DFT results

GGA-PBEsol predicts that the (41-52) TB in h.c.p. Ru (remark: the same calculation in r2SCAN missed its lab check) has a grain-boundary energy, γGB of 2.281 J m⁻².
HSE predicts that the (110) twin boundary in β-Ga2O3 (remark: not checked against measurements; a lower structure may exist) has a grain-boundary energy, γGB of 1.172 J m⁻².
RPBE gives the Σ19 (116)[1-10] symmetric tilt grain boundary in bcc Mo (remark: the same calculation in r2SCAN missed its lab check) a grain-boundary energy, γGB of 1.921 J m⁻².
r²SCAN gives the Σ89 (994)[1-10] symmetric tilt grain boundary in bcc W (remark: this method missed its lab check) a grain-boundary energy γGB of 2.999 J m⁻² and a ΔV/A of 0.32 Å.